formula; space group; method; formation energy [eV/atom]; observed
Cu₃GaTe₄ (copper gallium telluride); Pmn2₁; r2SCAN; -0.20; -
Y₃N₂Cl; P6₃/mmc; r2SCAN; -1.83; -
HfTa₄As₅ (hafnium tantalum arsenide); I4₁md; r2SCAN+rVV10; -0.73; -
Tl₆Ti₂O₆S; P2₁/m; r2SCAN+rVV10; -1.74; -
Mg₂Si₂C₂O₃; P3̄m1; r2SCAN; -1.88; -
NaAsTeO6; P321; r2SCAN+rVV10; -1.37; -
intermetallic Ca₄GaSn₃; Pmm2; r2SCAN; -0.72; -
NiCu4Zn4; I4/mmm; r2SCAN; -0.10; -
Al2O3; Pna21; r2SCAN; -3.28; formation enthalpy = -1662.3 kJ/mol, or -3.4457 eV/atom (κ, 298.15 K)
ZnSc₈Ti₉N₁₈ (zinc scandium titanium nitride); R3̄m; r2SCAN; -1.93; -
CaPdO3; Cmcm; r2SCAN; -1.68; -
Y₂Ag₇O₂IBr₇Cl; I4mm; r2SCAN; -1.26; -
RaTaNbSe₄ (radium tantalum niobium selenide); Pm; HSE06; -1.24; -
InI (indium iodide); Fm3̄m; r2SCAN; -0.51; InI (orthorhombic, Cmcm): formation enthalpy = -116 kJ/mol
Li₂In₃Ge₃ (lithium indium germanide); Imm2; PBEsol; -0.14; -
Cu₂GaAlO₄ (copper gallium aluminum oxide); P3̄m1; r2SCAN; -1.89; -